Relaxed structures from a DFT study of a Ge dangling bond (backed by two Si and one Ge) near the interface of SiO2 on relaxed Si0.5Ge0.5(001)

They can include metastable forms and reference structures, such as a clean host or a free molecule. Learned potentials proposed many of the starting structures, and made any amorphous part.

A reaction's end (Ge47H5O72Si89, charge +1), relaxed in r2SCAN:
213
Lattice="11.1006 0 0 0 11.1006 0 0.0499 0.6202 30.3851" pbc="T T T"
O 10.507 5.481 0.127
O 10.968 0.37 0.338
O 5.4 9.189 0.403
O 3.542 10.958 0.428
Ge 6.647 1.163 0.528
Ge 1.736 7.314 0.492
Si 4.708 4.78 0.698
Si 6.617 6.304 0.742
Si 0.988 1.501 0.808
Si 9.53 4.431 0.899
Si 9.998 10.317 0.961
Si 5.851 8.301 1.719
Si 2.729 0.329 1.813
Ge 5.638 2.94 1.93
Si 2.876 5.729 1.898
Ge 0.131 8.515 1.942
Si 8.221 0.176 2.094
Ge 10.976 3.034 2.123
Si 8.206 5.644 2.309
Ge 4.243 7.186 3.243
Ge 4.139 1.583 3.294
Si 1.461 4.382 3.316
Si 6.973 9.727 3.319
Si 1.539 9.911 3.297
Ge 9.722 7.161 3.369
Ge 9.614 1.578 3.491
Si 6.953 4.173 3.557
Ge 0.048 0.12 4.716
Si 2.797 2.991 4.71
Ge 0.046 5.716 4.732
Ge 5.522 5.68 4.746
Si 2.857 8.534 4.7
Ge 5.539 11.181 4.658
Si 8.375 8.523 4.782
Si 8.328 2.924 4.944
Ge 1.445 1.567 6.104
Si 4.122 4.334 6.146
Ge 1.467 7.132 6.104
Ge 7 7.075 6.121
Si 4.162 9.88 6.123
Si 9.735 9.881 6.146
Ge 6.936 1.459 6.169
Si 9.743 4.349 6.169
Ge 0.048 2.969 7.527
Ge 5.55 2.952 7.517
Si 2.774 5.696 7.518
Si 8.354 5.687 7.532
Ge 0.045 8.521 7.527
Ge 5.585 8.521 7.499
Si 2.798 11.241 7.502
Si 8.355 11.208 7.536
Ge 4.14 1.547 8.916
Ge 9.717 1.543 8.9
Si 1.436 4.335 8.917
Si 6.991 4.31 8.902
Ge 4.158 7.104 8.884
Ge 9.706 7.103 8.913
Si 1.452 9.888 8.916
Si 6.988 9.867 8.912
Si 2.798 2.978 10.292
Si 8.364 2.955 10.282
Ge 5.565 5.683 10.274
Ge 11.105 5.667 10.299
Si 2.81 8.508 10.29
Si 8.328 8.513 10.287
Ge 0.037 11.244 10.31
Ge 5.587 11.245 10.299
Si 9.688 9.87 11.649
Ge 1.453 1.59 11.707
Ge 7.011 1.576 11.699
Si 4.154 4.333 11.673
Si 9.7 4.3 11.693
Ge 1.441 7.07 11.671
Ge 6.966 7.102 11.678
Si 4.177 9.872 11.668
Si 8.317 5.666 13.036
Ge 11.074 8.475 12.997
Si 2.85 11.258 13.036
Ge 0.034 2.998 13.123
Ge 5.604 3.042 13.066
Si 2.776 5.639 13.085
Ge 5.543 8.502 13.09
Si 8.372 11.236 13.065
Si 1.393 9.88 14.273
Ge 4.26 1.575 14.431
Ge 9.71 6.999 14.418
Si 7.028 9.841 14.423
Ge 9.706 1.572 14.482
Si 6.94 4.445 14.517
Ge 4.075 7.083 14.47
Si 1.456 4.315 14.574
Si 2.626 8.516 15.726
Si 8.322 3.033 15.809
Si 8.386 8.458 15.776
Ge 0.081 11.211 15.778
Ge 5.713 11.237 15.821
Si 2.825 2.859 15.902
Ge 0.054 5.739 15.971
Ge 5.513 5.834 15.964
Ge 3.746 10.248 16.869
Si 2.007 0.839 16.982
Si 10.189 9.405 16.962
Si 0.836 7.756 17.092
Si 7.131 1.563 17.16
Si 4.219 4.258 17.25
Ge 9.815 4.159 17.333
Si 6.947 7.316 17.27
H 10.805 3.088 17.813
O 8.364 0.924 18.073
O 7.621 6.198 18.234
O 6.368 8.464 18.308
H 3.932 9.861 18.328
Si 5.49 2.631 18.419
O 3.266 5.074 18.362
O 9.794 9.84 18.509
O 1.824 0.732 18.643
O 1.06 7.657 18.741
O 4.323 1.55 18.834
Si 8.794 5.465 19.066
Si 8.902 10.999 19.2
O 0.859 5.187 19.519
Si 2.881 1.548 19.564
O 2.212 3 19.619
Si 2.344 4.58 19.604
O 9.825 6.616 19.59
O 6.17 3.109 19.815
Si 0.324 6.688 19.809
Si 6.535 9.099 19.791
O 7.576 10.329 19.852
O 9.83 0.67 20.305
O 5.09 9.625 20.336
O 8.105 4.783 20.376
Si 6.663 4.222 20.858
O 5.538 5.385 20.898
O 7.047 7.971 20.858
O 2.949 5 21.035
O 3.141 1.032 21.061
O 3.861 7.422 21.079
O 0.664 7.134 21.321
Si 4.164 5.906 21.551
Si 4.29 8.905 21.556
Si 10.39 11.396 21.783
O 2.992 9.727 22.03
O 9.908 9.873 22.005
O 0.887 11.419 22.06
Si 2.487 11.257 22.236
O 6.809 3.493 22.284
Si 6.808 7.957 22.462
O 5.386 8.702 22.76
O 9.704 1.252 22.885
Si 0.508 6.872 22.899
O 6.823 6.447 23.024
O 10.974 5.425 23.247
O 4.177 5.8 23.167
O 7.971 8.697 23.263
Si 9.514 9.081 23.339
O 10.569 7.906 23.551
O 3.032 0.635 23.687
O 1.92 7.034 23.654
Si 6.471 3.071 23.798
O 5.059 2.308 23.922
Si 9.177 1.966 24.224
O 9.701 3.465 24.221
O 7.569 1.991 24.289
Si 3.182 6.31 24.338
Si 10.055 4.988 24.501
Si 7.119 5.926 24.529
Si 3.988 1.417 24.733
O 6.508 4.431 24.697
O 8.72 5.874 24.695
O 9.584 9.98 24.653
O 2.748 5.027 25.208
O 3.908 7.385 25.299
O 9.714 1.256 25.588
O 3.059 2.437 25.572
O 6.496 6.986 25.597
O 4.71 11.531 25.821
O 10.874 5.112 25.887
Si 10.125 10.83 25.856
O 0.627 10.667 26.03
Si 3.142 3.885 26.263
Si 5.152 7.567 26.314
O 5.214 9.126 26.767
O 4.586 4.152 26.938
Si 4.503 10.547 27.099
O 9.453 10.235 27.238
O 2.902 10.378 27.315
Si 1.428 10.972 27.405
O 2.124 3.902 27.497
Si 10.594 5.103 27.465
O 1.268 1.431 27.714
O 4.934 6.679 27.653
O 9.095 5.619 27.813
O 10.783 3.603 28.094
Si 5.141 5.131 28.092
O 0.55 6.152 28.133
O 6.697 4.715 28.248
Si 1.147 2.923 28.296
Si 10.207 9.673 28.535
O 5.05 11.142 28.529
O 0.63 10.173 28.594
Si 7.963 5.415 28.948
O 10.164 8.141 28.923
Si 0.193 7.04 29.436
O 4.402 4.956 29.526
H 8.635 11.079 29.452
O 7.439 6.811 29.634
H 7.464 2.248 29.671
O 1.571 2.872 29.847
O 9.293 10.436 29.773
O 8.58 4.449 30.115
Si 5.058 11.258 30.17
H 2.783 8.961 30.351

A reaction's end (Ge47H5O72Si89, charge +1), relaxed in r2SCAN:
213
Lattice="11.1006 0 0 0 11.1006 0 0.0499 0.6202 30.3851" pbc="T T T"
O 10.367 5.522 0.09
O 10.938 0.389 0.322
O 5.403 9.219 0.405
O 3.493 10.939 0.412
Ge 1.623 7.332 0.456
Si 4.634 4.852 0.676
Si 6.603 6.3 0.725
Ge 6.481 1.177 0.803
Si 0.958 1.492 0.795
Si 9.914 10.298 0.786
Si 9.49 4.423 0.903
Si 5.855 8.307 1.703
Si 2.689 0.307 1.806
Si 2.81 5.783 1.873
Ge 0.079 8.587 1.922
Ge 5.595 3.085 1.977
Si 8.246 0.192 2.089
Ge 10.978 3.052 2.107
Si 8.186 5.659 2.317
Ge 4.23 7.196 3.222
Ge 4.148 1.523 3.275
Si 1.464 4.39 3.303
Ge 9.737 7.173 3.346
Si 6.976 9.725 3.312
Si 1.525 9.894 3.299
Ge 9.622 1.595 3.483
Si 6.957 4.217 3.607
Ge 0.052 0.128 4.706
Si 2.814 3.005 4.693
Ge 0.045 5.72 4.722
Si 2.86 8.539 4.7
Ge 5.559 11.162 4.671
Ge 5.505 5.718 4.765
Si 8.39 8.523 4.771
Si 8.337 2.925 4.949
Ge 1.459 1.567 6.089
Si 4.124 4.338 6.146
Ge 1.468 7.132 6.097
Ge 7 7.101 6.126
Si 4.162 9.878 6.131
Si 9.74 9.89 6.139
Ge 6.942 1.466 6.175
Si 9.748 4.361 6.168
Ge 0.061 2.979 7.519
Ge 5.553 2.957 7.519
Si 2.769 5.7 7.519
Si 8.355 5.699 7.529
Ge 0.048 8.528 7.521
Ge 5.589 8.533 7.512
Si 2.803 11.248 7.502
Si 8.36 11.208 7.536
Ge 9.729 1.544 8.892
Ge 4.145 1.551 8.919
Si 1.442 4.337 8.921
Si 6.996 4.317 8.9
Ge 4.163 7.103 8.884
Ge 9.712 7.111 8.911
Si 1.456 9.89 8.912
Si 6.994 9.875 8.919
Si 2.803 2.981 10.296
Si 8.375 2.959 10.274
Ge 5.571 5.685 10.276
Ge 11.108 5.672 10.299
Si 2.814 8.511 10.288
Si 8.334 8.517 10.29
Ge 0.044 11.246 10.31
Ge 5.592 11.251 10.303
Ge 1.458 1.591 11.708
Ge 7.019 1.58 11.697
Si 4.161 4.336 11.676
Si 9.706 4.302 11.692
Ge 1.448 7.073 11.67
Ge 6.972 7.104 11.68
Si 4.182 9.874 11.668
Si 9.695 9.873 11.651
Si 8.322 5.666 13.037
Ge 11.08 8.476 12.999
Si 2.855 11.258 13.037
Ge 0.039 2.999 13.124
Ge 5.614 3.045 13.067
Si 2.783 5.643 13.087
Ge 5.548 8.504 13.091
Si 8.38 11.239 13.065
Si 1.4 9.879 14.276
Ge 4.266 1.576 14.43
Ge 9.716 6.996 14.418
Si 7.034 9.843 14.421
Ge 9.712 1.573 14.484
Si 6.948 4.446 14.52
Ge 4.083 7.084 14.474
Si 1.462 4.317 14.575
Si 2.632 8.516 15.732
Si 8.33 3.035 15.813
Si 8.39 8.456 15.772
Ge 0.086 11.209 15.778
Ge 5.719 11.238 15.819
Si 2.834 2.862 15.902
Ge 0.06 5.737 15.975
Ge 5.521 5.833 15.969
Ge 3.755 10.249 16.87
Si 2.014 0.84 16.977
Si 10.194 9.399 16.957
Si 0.842 7.754 17.098
Si 7.137 1.561 17.159
Ge 9.825 4.155 17.341
Si 4.227 4.258 17.256
Si 6.958 7.312 17.276
H 10.818 3.082 17.809
O 8.373 0.911 18.056
O 7.638 6.191 18.23
O 6.38 8.456 18.316
H 3.946 9.867 18.33
Si 5.498 2.628 18.423
O 3.277 5.075 18.368
O 9.789 9.823 18.501
O 1.827 0.734 18.636
O 1.061 7.658 18.746
O 4.327 1.547 18.825
Si 8.803 5.459 19.076
Si 8.906 10.991 19.192
O 0.873 5.191 19.527
Si 2.886 1.545 19.561
O 2.221 2.999 19.613
Si 2.356 4.58 19.613
O 9.834 6.609 19.6
O 6.175 3.102 19.819
Si 0.333 6.689 19.823
Si 6.546 9.092 19.8
O 7.578 10.331 19.846
O 9.845 0.663 20.28
O 5.098 9.611 20.34
O 8.109 4.774 20.379
Si 6.67 4.21 20.87
O 5.548 5.374 20.913
O 7.066 7.971 20.869
O 2.963 4.99 21.045
O 3.146 1.021 21.051
O 3.874 7.41 21.095
O 0.672 7.14 21.331
Si 4.175 5.895 21.571
Si 4.303 8.895 21.567
Si 10.393 11.386 21.764
O 3.004 9.72 22.032
O 9.895 9.867 21.98
O 0.891 11.397 22.04
Si 2.49 11.248 22.229
O 6.816 3.474 22.29
Si 6.826 7.952 22.475
O 9.707 1.255 22.848
O 5.402 8.698 22.767
Si 0.53 6.9 22.918
O 6.833 6.44 23.031
O 4.182 5.787 23.187
O 11.017 5.452 23.285
O 7.988 8.687 23.28
Si 9.526 9.101 23.342
O 10.595 7.939 23.563
O 3.031 0.641 23.672
O 1.954 7.076 23.65
Si 6.493 3.052 23.81
O 5.079 2.292 23.938
O 9.674 3.483 24.124
Si 9.2 1.967 24.197
O 7.589 1.968 24.292
Si 3.19 6.323 24.351
Si 10.064 4.976 24.499
Si 7.143 5.918 24.536
O 9.601 10.041 24.62
Si 3.976 1.42 24.729
O 6.541 4.418 24.703
O 8.745 5.885 24.699
O 2.712 5.058 25.222
O 3.935 7.381 25.317
O 3.044 2.463 25.53
O 9.786 1.297 25.555
O 6.519 6.975 25.605
O 4.658 11.525 25.832
O 10.851 5.007 25.905
Si 10.145 10.854 25.858
O 0.649 10.671 26.024
Si 3.113 3.894 26.252
Si 5.182 7.564 26.326
O 5.243 9.125 26.777
O 4.558 4.167 26.926
Si 4.482 10.523 27.098
O 9.451 10.27 27.207
O 2.898 10.28 27.338
Si 1.425 10.904 27.427
O 2.107 3.876 27.494
Si 10.574 4.99 27.484
O 1.377 1.375 27.746
O 4.974 6.676 27.67
O 9.061 5.475 27.828
O 10.783 3.491 28.104
Si 5.117 5.118 28.096
O 0.513 6.043 28.164
Si 1.171 2.862 28.301
O 6.648 4.628 28.299
H 7.667 2.014 28.434
H 8.004 1.358 28.548
O 5.02 11.163 28.523
Si 10.122 9.7 28.56
O 0.592 10.14 28.592
O 10.136 8.102 28.736
Si 7.935 5.321 28.97
Si 0.095 7.034 29.373
O 4.351 4.967 29.524
O 7.428 6.737 29.634
O 9.298 10.342 29.796
O 1.594 2.863 29.858
Si 5.002 11.249 30.146
O 8.524 4.361 30.167
H 2.711 8.938 30.31

A reaction's end (Ge47H5O72Si89, charge +1), relaxed in HSE06:
213
Lattice="11.1006 0 0 0 11.1006 0 0.0499 0.6202 30.3851" pbc="T T T"
O 10.339 5.502 0.028
O 10.935 0.383 0.344
O 5.396 9.189 0.418
Ge 1.66 7.301 0.506
O 3.559 10.963 0.452
Ge 6.626 1.129 0.615
Si 4.701 4.793 0.724
Si 0.977 1.466 0.783
Si 6.614 6.315 0.776
Si 9.936 10.274 0.822
Si 9.584 4.475 1.004
Si 5.852 8.318 1.736
Si 2.719 0.321 1.82
Si 2.859 5.745 1.9
Ge 0.111 8.572 1.945
Ge 5.619 2.947 1.96
Si 8.256 0.142 2.095
Ge 11.024 3.014 2.146
Si 8.187 5.656 2.353
Ge 4.235 7.196 3.244
Ge 4.119 1.582 3.312
Si 1.482 4.396 3.342
Si 6.981 9.734 3.333
Si 1.545 9.904 3.308
Ge 9.745 7.182 3.373
Ge 9.605 1.573 3.493
Si 6.943 4.164 3.584
Ge 0.056 0.124 4.714
Si 2.796 2.992 4.734
Ge 0.043 5.721 4.743
Si 2.865 8.544 4.713
Ge 5.538 11.181 4.663
Ge 5.517 5.69 4.751
Si 8.374 8.519 4.791
Si 8.337 2.923 4.955
Ge 1.441 1.565 6.117
Ge 1.473 7.136 6.11
Ge 6.999 7.077 6.13
Si 4.166 9.884 6.135
Si 9.737 9.886 6.144
Ge 6.937 1.458 6.174
Si 4.124 4.34 6.155
Si 9.745 4.353 6.178
Ge 0.048 2.972 7.535
Ge 5.554 2.957 7.52
Si 2.776 5.699 7.525
Si 8.355 5.688 7.537
Ge 0.047 8.528 7.528
Ge 5.589 8.526 7.507
Si 2.8 11.243 7.509
Si 8.358 11.207 7.537
Ge 9.717 1.544 8.903
Ge 4.142 1.551 8.92
Si 1.44 4.337 8.921
Si 6.996 4.312 8.905
Ge 4.16 7.108 8.889
Ge 9.708 7.109 8.914
Si 1.455 9.89 8.919
Si 6.995 9.87 8.915
Si 2.8 2.983 10.295
Si 8.366 2.957 10.282
Ge 5.569 5.686 10.274
Ge 11.109 5.671 10.298
Si 2.811 8.512 10.292
Si 8.331 8.516 10.289
Ge 0.041 11.247 10.311
Ge 5.592 11.248 10.298
Si 9.691 9.873 11.647
Ge 1.457 1.592 11.708
Ge 7.014 1.578 11.699
Si 4.157 4.338 11.672
Si 9.702 4.303 11.688
Ge 1.445 7.073 11.672
Ge 6.969 7.104 11.68
Si 4.179 9.875 11.664
Si 8.321 5.665 13.032
Ge 11.076 8.478 12.995
Si 2.856 11.258 13.033
Ge 0.035 3.003 13.119
Ge 5.608 3.046 13.062
Si 2.781 5.642 13.082
Ge 5.543 8.506 13.088
Si 8.377 11.237 13.06
Si 1.4 9.881 14.268
Ge 4.263 1.577 14.425
Ge 9.711 7.001 14.412
Si 7.034 9.845 14.414
Ge 9.707 1.574 14.475
Si 6.947 4.445 14.511
Ge 4.076 7.087 14.472
Si 1.46 4.321 14.566
Si 2.623 8.521 15.726
Si 8.327 3.033 15.805
Si 8.387 8.461 15.765
Ge 0.089 11.215 15.761
Ge 5.719 11.242 15.81
Si 2.829 2.864 15.887
Ge 0.055 5.74 15.961
Ge 5.522 5.833 15.957
Si 10.193 9.411 16.942
Ge 3.751 10.255 16.858
Si 2.015 0.848 16.963
Si 0.83 7.759 17.086
Si 7.133 1.567 17.156
Si 4.222 4.255 17.236
Ge 9.832 4.15 17.323
Si 6.961 7.31 17.263
H 10.823 3.076 17.795
O 8.355 0.929 18.077
O 7.656 6.19 18.205
O 3.276 5.07 18.347
O 6.381 8.443 18.31
H 3.94 9.87 18.319
Si 5.485 2.63 18.406
O 9.794 9.852 18.481
O 1.823 0.751 18.62
O 1.041 7.656 18.734
O 4.318 1.547 18.803
Si 8.805 5.448 19.056
Si 8.905 10.998 19.191
Si 2.883 1.551 19.546
O 0.878 5.191 19.51
O 2.228 3.006 19.613
Si 2.361 4.584 19.594
O 9.831 6.588 19.604
O 6.14 3.11 19.808
Si 0.328 6.682 19.81
Si 6.547 9.087 19.787
O 7.587 10.314 19.838
O 9.835 0.66 20.295
O 8.097 4.756 20.346
O 5.101 9.615 20.32
Si 6.662 4.205 20.851
O 5.553 5.376 20.925
O 7.053 7.971 20.864
O 3.147 1.03 21.036
O 2.969 5.008 21.018
O 3.887 7.423 21.093
O 0.668 7.128 21.32
Si 4.175 5.906 21.558
Si 4.308 8.912 21.552
Si 10.403 11.397 21.772
O 3.011 9.735 22.017
O 9.923 9.879 22.006
O 0.901 11.419 22.035
Si 2.498 11.262 22.217
O 6.826 3.468 22.269
Si 6.818 7.973 22.466
O 5.403 8.73 22.755
O 9.726 1.262 22.865
Si 0.508 6.882 22.9
O 6.816 6.469 23.041
O 10.975 5.439 23.249
O 4.16 5.794 23.172
O 7.984 8.707 23.257
Si 9.524 9.097 23.344
O 10.57 7.914 23.547
O 3.039 0.646 23.665
O 1.917 7.042 23.661
Si 6.496 3.049 23.785
O 5.103 2.258 23.912
Si 9.218 1.959 24.219
O 9.746 3.456 24.209
O 7.611 1.999 24.287
Si 3.178 6.32 24.342
Si 10.062 4.981 24.495
Si 7.115 5.913 24.529
O 9.585 9.993 24.65
Si 4 1.407 24.718
O 6.501 4.418 24.672
O 8.714 5.842 24.696
O 2.75 5.053 25.233
O 3.921 7.39 25.293
O 3.092 2.465 25.528
O 9.758 1.254 25.573
O 6.498 6.954 25.619
O 4.674 11.519 25.829
O 10.875 5.11 25.884
Si 10.128 10.818 25.875
O 0.632 10.639 26.026
Si 3.142 3.887 26.258
Si 5.157 7.57 26.312
O 5.224 9.124 26.766
O 4.572 4.159 26.966
Si 4.483 10.53 27.103
O 9.448 10.249 27.234
O 2.893 10.32 27.329
Si 1.413 10.915 27.415
O 2.108 3.868 27.477
Si 10.628 5.058 27.459
O 1.315 1.391 27.695
O 4.931 6.691 27.661
O 9.116 5.575 27.812
O 10.779 3.55 28.069
Si 5.114 5.149 28.106
O 0.572 6.076 28.166
Si 1.149 2.869 28.273
O 6.687 4.743 28.266
O 5.025 11.137 28.533
Si 10.139 9.709 28.585
O 0.603 10.163 28.601
O 10.183 8.112 28.754
Si 7.946 5.498 28.884
Si 0.142 7.05 29.385
O 4.41 4.973 29.549
H 7.457 2.269 29.749
O 7.479 6.817 29.675
O 1.556 2.847 29.829
O 9.318 10.329 29.826
H 8.182 3.505 30.106
O 8.555 4.424 30.108
Si 5.051 11.242 30.163
H 2.733 8.901 30.32

A reaction's end (Ge47H5O72Si89, charge +1), relaxed in HSE06:
213
Lattice="11.1006 0 0 0 11.1006 0 0.0499 0.6202 30.3851" pbc="T T T"
O 10.377 5.53 0.108
O 10.934 0.383 0.338
O 5.393 9.196 0.417
O 3.504 10.932 0.423
Ge 1.643 7.322 0.473
Si 4.655 4.855 0.692
Ge 6.49 1.128 0.828
Si 0.959 1.484 0.785
Si 6.616 6.302 0.752
Si 9.931 10.278 0.798
Si 9.497 4.431 0.913
Si 5.856 8.299 1.722
Si 2.691 0.309 1.807
Si 2.826 5.773 1.889
Ge 0.099 8.575 1.934
Ge 5.606 3.073 1.981
Si 8.275 0.157 2.117
Ge 10.989 3.05 2.105
Si 8.198 5.656 2.333
Ge 4.234 7.194 3.235
Ge 4.147 1.53 3.279
Si 1.472 4.385 3.311
Si 6.979 9.716 3.325
Si 1.535 9.897 3.305
Ge 9.745 7.175 3.357
Ge 9.634 1.597 3.49
Si 6.967 4.209 3.612
Ge 0.06 0.126 4.711
Si 2.819 2.999 4.697
Ge 0.051 5.716 4.726
Si 2.866 8.541 4.705
Ge 5.558 11.161 4.671
Ge 5.513 5.71 4.763
Si 8.394 8.519 4.783
Si 8.345 2.923 4.955
Ge 1.464 1.566 6.095
Si 4.129 4.338 6.147
Ge 1.474 7.131 6.1
Ge 7.007 7.092 6.13
Si 4.166 9.878 6.134
Si 9.744 9.89 6.142
Ge 6.946 1.46 6.173
Si 9.754 4.359 6.171
Ge 0.066 2.976 7.519
Ge 5.558 2.956 7.516
Si 2.777 5.696 7.517
Si 8.362 5.693 7.531
Ge 0.053 8.526 7.521
Ge 5.595 8.53 7.508
Si 2.808 11.245 7.503
Si 8.365 11.206 7.536
Ge 9.732 1.545 8.891
Ge 4.149 1.551 8.918
Si 1.447 4.336 8.918
Si 7.003 4.314 8.897
Ge 4.166 7.103 8.881
Ge 9.715 7.11 8.911
Si 1.462 9.889 8.911
Si 7 9.872 8.915
Si 2.807 2.982 10.292
Si 8.378 2.959 10.271
Ge 5.576 5.684 10.269
Ge 11.115 5.67 10.294
Si 2.818 8.51 10.283
Si 8.337 8.516 10.286
Ge 0.05 11.246 10.306
Ge 5.599 11.249 10.297
Si 9.699 9.872 11.643
Ge 1.464 1.59 11.705
Ge 7.025 1.579 11.691
Si 4.165 4.337 11.668
Si 9.709 4.302 11.684
Ge 1.453 7.073 11.666
Ge 6.975 7.103 11.676
Si 4.185 9.873 11.66
Si 8.328 5.664 13.028
Ge 11.084 8.477 12.991
Si 2.862 11.256 13.03
Ge 0.042 3.002 13.116
Ge 5.617 3.045 13.057
Si 2.788 5.641 13.078
Ge 5.549 8.504 13.085
Si 8.385 11.237 13.055
Si 1.407 9.879 14.265
Ge 4.272 1.575 14.42
Ge 9.719 6.999 14.409
Si 7.041 9.844 14.409
Ge 9.714 1.573 14.472
Si 6.955 4.444 14.508
Ge 4.083 7.085 14.47
Si 1.467 4.321 14.562
Si 2.628 8.518 15.725
Si 8.334 3.032 15.802
Si 8.394 8.46 15.76
Ge 0.096 11.213 15.759
Ge 5.727 11.241 15.805
Si 2.837 2.863 15.882
Ge 0.062 5.738 15.96
Ge 5.53 5.831 15.955
Si 10.199 9.408 16.94
Ge 3.759 10.254 16.853
Si 2.023 0.847 16.957
Si 0.835 7.756 17.088
Si 7.14 1.565 17.152
Si 4.23 4.253 17.234
Ge 9.838 4.148 17.323
Si 6.969 7.309 17.261
H 10.829 3.072 17.79
O 8.363 0.926 18.069
O 7.665 6.19 18.201
O 3.285 5.069 18.345
O 6.387 8.442 18.306
H 3.949 9.87 18.314
Si 5.492 2.627 18.404
O 9.796 9.847 18.477
O 1.829 0.749 18.614
O 1.044 7.652 18.736
O 4.325 1.542 18.796
Si 8.81 5.445 19.057
Si 8.908 10.996 19.186
Si 2.89 1.548 19.541
O 0.886 5.186 19.503
O 2.239 3.004 19.605
Si 2.369 4.582 19.592
O 9.837 6.582 19.606
O 6.144 3.106 19.806
Si 0.335 6.674 19.813
Si 6.55 9.085 19.784
O 7.588 10.315 19.831
O 9.84 0.657 20.288
O 8.099 4.752 20.344
O 5.103 9.611 20.314
Si 6.665 4.2 20.853
O 5.555 5.37 20.927
O 7.06 7.971 20.86
O 3.153 1.026 21.03
O 2.974 5.005 21.017
O 3.892 7.419 21.092
O 0.677 7.111 21.324
Si 4.312 8.909 21.549
Si 4.179 5.902 21.562
Si 10.407 11.392 21.765
O 3.015 9.734 22.012
O 9.931 9.872 21.995
O 0.905 11.418 22.027
Si 2.501 11.26 22.213
O 6.829 3.459 22.268
Si 6.824 7.972 22.464
O 5.409 8.729 22.751
O 9.724 1.252 22.858
Si 0.52 6.878 22.908
O 6.823 6.467 23.033
O 4.162 5.793 23.176
O 11.007 5.432 23.277
O 7.988 8.712 23.252
Si 9.531 9.093 23.336
O 10.571 7.907 23.538
O 3.042 0.646 23.659
O 1.931 7.062 23.661
Si 6.503 3.047 23.787
O 5.108 2.257 23.916
Si 9.221 1.956 24.211
O 9.742 3.454 24.184
O 7.613 1.991 24.288
Si 3.182 6.325 24.348
Si 10.069 4.971 24.505
Si 7.128 5.914 24.522
O 9.604 9.993 24.638
Si 3.995 1.413 24.715
O 6.512 4.418 24.667
O 8.726 5.845 24.68
O 2.735 5.06 25.232
O 3.933 7.387 25.302
O 3.085 2.473 25.515
O 9.77 1.252 25.565
O 6.511 6.963 25.603
O 4.659 11.519 25.831
O 10.849 5.073 25.911
Si 10.14 10.817 25.868
O 0.643 10.637 26.03
Si 3.133 3.893 26.254
Si 5.176 7.563 26.315
O 5.236 9.122 26.769
O 4.563 4.165 26.954
Si 4.482 10.52 27.095
O 9.45 10.246 27.222
O 2.899 10.293 27.346
Si 1.42 10.899 27.424
O 2.108 3.86 27.478
Si 10.58 5.012 27.486
O 1.352 1.372 27.712
O 4.964 6.681 27.66
O 9.073 5.501 27.846
O 10.779 3.499 28.072
Si 5.125 5.134 28.106
O 0.53 6.036 28.188
Si 1.159 2.855 28.277
O 6.66 4.663 28.304
O 5.032 11.147 28.527
Si 10.131 9.693 28.573
O 0.596 10.147 28.599
O 10.162 8.099 28.75
H 7.609 1.584 29.006
Si 7.943 5.353 28.981
H 7.912 2.226 29.266
Si 0.112 7.03 29.391
O 4.371 4.992 29.538
O 7.435 6.756 29.658
O 1.573 2.841 29.833
O 9.309 10.332 29.81
O 8.53 4.38 30.169
Si 4.997 11.219 30.151
H 2.731 8.923 30.317
